| Crystal | Space group | System | Method | Work function Φ [eV] |
|---|---|---|---|---|
| tetragonal Ag₂CuInSe₄ | No. 121 | (100)-oriented surface, thickness t = 14.2 Å | PBEsol | 5.42 |